* beta-silicon nitride, Ag replacing Si, charge -1, spin 1, about Cs symmetry, nucleus: Ag with 4 N at 2.02 to 2.08 Å, part of the defect and with the most spin: r2SCAN on HSE06 geometries (remark: transition-metal guests' couplings missed their lab check; the orbital term is left out, and may be large) silver-107 anisotropic hyperfine interaction parameter b (with A∥ = a + 2b) -7.00 MHz
* 3C-silicon carbide (space group F-43m, no. 216), Ag replacing Si, 3C polytype, charge 0, spin 3/2, about Td symmetry, nucleus: Ag with 4 C at 2.14 Å, part of the defect and with the most spin: HSE06 (remark: transition-metal guests' couplings missed their lab check; the orbital term is left out, and may be large) silver-107 anisotropic hyperfine interaction parameter b (with A∥ = a + 2b) 0.00 MHz